DFT results

one-shot HSE06 on r2SCAN+rVV10 orbitals and geometries run on vacuum-separated HfO2 (101) slab containing 8 cation planes and constructed from the non-centrosymmetric orthorhombic structure (space group Pca2_1), polar axis c, at +1.5% biaxial strain, with 1 × (OH⁻ added on the positive face and H⁺ added on the negative face) per 37 Å² cell (remark: not checked against measurements; the bare film is only metastable; sensitive to the arrangement of H) finished: change in ionisation energy from the bare film (from the bulk band edge, mean of both faces) = 0.21 eV
one-shot HSE06 on r2SCAN+rVV10 orbitals and geometries run on M-phase (P21/c) Hf0.5Zr0.5O2 (110) film with 8 layers of metal ions and vacuum on both sides, Hf and Zr in alternate planes, with 1 NH3 taken up on each face per 38 Å² cell (remark: not checked against measurements; sensitive to the arrangement of H) finished: change in ionisation energy from the bare film (from the bulk band edge, mean of both faces) = -1.27 eV
r2SCAN+rVV10 run on vacuum-separated ZrO2 (101) slab containing 8 cation planes and constructed from the non-centrosymmetric orthorhombic structure (space group Pca2_1), polar axis c, with 3 HCl taken up on each face per 37 Å² cell (remark: not checked against measurements; the bare film is only metastable; it may have no barrier to the lower form; sensitive to the arrangement of H; only metastable) finished: change in ionisation energy from the bare film (from the bulk band edge, mean of both faces) = 2.02 eV